compound & symmetry & case & theory & remark & result \\
\hline
monoclinic La$_{6}$GeTe$_{3}$S$_{2}$ (010) & C2/m & 12.9 Å film & r2SCAN+D3(BJ)-ATM+SOC & doubtful: it includes the strain energy of another functional's geometry & surface energy 0.95 J/m2 \\
monoclinic CdSbO$_{2}$F & P2$_{1}$/m & 2D sheet, 2 layers & rVV10 & - & calculated smallest direct gap 2.219 eV \\
Ru2NiAl2 & I4mm & - & DFT-PBEsol & without LO-TO splitting & highest zone-center phonon 332 cm-1 \\
rhombohedral CaTaAs$_{2}$ & R$\bar{3}$m & $\mathrm{Ba_{Ca}}$, 1 in 7 & SOGGA11 & doubtful: it includes the strain energy of another functional's geometry & substitution energy 0.47 eV \\
monoclinic rubidium metaphosphate (001) & P2$_{1}$/c & 12.0 Å film & DFT-HSE06 & - & mean distance to the nearest neighbour 1.789 Å; distance between the film's outermost nuclei 10.19 Å; shortest distance between two atoms 1.474 Å \\
tetragonal InGaWO$_{6}$ (100) & P$\bar{4}$2$_{1}$m & 4.7 Å film & DFT-PBEsol & - & surface energy 0.92 J/m2 \\
orthorhombic W$_{2}$B$_{3}$ & Imm2 & - & DFT-PBEsol & - & density of states within about 0.2 eV of the Fermi level 0.259 states/eV per atom \\
orthorhombic strontium zinc oxide (100) & Pnma & 14.5 Å film & HSE03 & doubtful: the cells may differ in a second way, such as a distortion that only some of them made, so their differences needn't come from the stated change & electron affinity 3.63 eV \\
La$_{2}$AgSn$_{2}$ & - & (100) surface slab, about 8 Å thick (on the ordered crystal's own axes), with Y for the outermost La & DFT-HSE06 & - & calculated band gap 0.00 eV \\
Pt3Ag2 & - & (0001) film, about 12 Å thick, with Ru for the outermost Pt & DFT-HSE06 & - & calculated band gap 0.00 eV \\
Cs2TeI4 & I4/mmm & - & PBEsol+D3(BJ) & - & calculated band gap 1.56 eV \\
orthorhombic Al$_{3}$PAs$_{2}$ (100) & Cmc2$_{1}$ & 11.9 Å film & TPSS & - & ionization potential 5.58 eV \\